Computed values

TlAuPd2 (P4/mmm)
functional: DFT-r2SCAN
magnetic moment: 0.0 μB/atom

Sc31AuSe32S16 (C2/m), (10-1) surface
functional: DFT-r2SCAN
surface energy: 0.5 J/m2

Li2Ga2W3TeO16 (P2)
functional: DFT-r2SCAN
density: 7.12 g/cm³
energy above competing phases: 14 meV/atom
cohesive energy: 5.45 eV/atom

Al8Si (I4/mmm)
functional: DFT-r2SCAN
density: 2.88 g/cm³
energy above competing phases: 64 meV/atom
cohesive energy: 3.65 eV/atom
states at Fermi level: 0.38 per eV per atom

GaInHg2 (I-42d)
functional: r²SCAN+rVV10
density: 10.36 g/cm³
energy above competing phases: 82 meV/atom
cohesive energy: 1.72 eV/atom
states at Fermi level: 0.37 per eV per atom

Pd5Y2Si2 (P4/mmm)
functional: DFT-r2SCAN
shear modulus: 58 GPa
Young's modulus: 152 GPa

Pt3Te (I4/mmm)
functional: r²SCAN+D4
magnetic moment: 0.0 μB/atom

gamma-trisilicon tetranitride (Fd-3m)
functional: r²SCAN+rVV10, averaged at 300 K
mean hole mass: 0.88 mₑ

Pt18Zr4Hf5 (F-43m)
functional: DFT-r2SCAN
volume: 17 Å³/atom

SnGa2ZnN4 (Pmn2_1), (210) surface
functional: r²SCAN+rVV10
surface energy: 1.9 J/m2

GaHgCa2 (Fm-3m)
functional: DFT-r2SCAN
magnetic moment: 0.0 μB/atom

Mg9W12(OH)2S24Br16 (P3), (0001) surface
functional: DFT-r2SCAN
surface energy: 0.0 J/m2

α-LaS2 (P21/c)
functional: r²SCAN+rVV10
formation energy: -2.2 eV/atom
measured: LaS2 (phase not stated): formation enthalpy = -2.144 eV/atom (298 K)

Sr2CaHgMo4O16 (P-4)
functional: r²SCAN+rVV10
calculated band gap: 2.5 eV

BaLa2Rh (R3m)
functional: DFT-r2SCAN
density: 5.36 g/cm³
energy above competing phases: 24 meV/atom
cohesive energy: 4.27 eV/atom

Al8F25 (P-42m), (102) surface
functional: DFT-r2SCAN
surface energy: 0.9 J/m2

strontium sulphate (Ia-3d)
functional: DFT-PBEsol
density: 3.61 g/cm³
energy above competing phases: 134 meV/atom
measured: SrSO4 (celestite (barite type), Pnma): density = 3.97 g/cm³

Hf2Sc3N5 (C2/m)
functional: DFT-r2SCAN
magnetic moment: 0.0 μB/atom

gallium(III) arsenate (P-42_1m)
functional: DFT-r2SCAN
calculated band gap: 1.5 eV

Mg2BN2Br (P-6m2)
functional: DFT-r2SCAN
density: 2.93 g/cm³
energy above competing phases: 96 meV/atom
cohesive energy: 4.60 eV/atom
measured: Mg2BN2Br (monoclinic): density = 3.004 g/cm³ (powder, X-ray density)

Ru2BiCa2O7 (Cmc2_1), (100) surface
functional: DFT-r2SCAN
remark: on the O side of (100), O next to Ru, H to O
energy of H2O's fragments side by side in r2SCAN: -1.04 eV

Pd5Tl3 (C2/c), neutral Pd vacancy, Pd-rich
functional: DFT-r2SCAN
formation energy: 0.4 eV

zirconium monogermanide (Cmcm), (101) surface
functional: DFT-r2SCAN
surface energy: 1.2 J/m2

SnCd7BeSi7As12P4 (P1)
functional: B3LYP
calculated band gap: 1.4 eV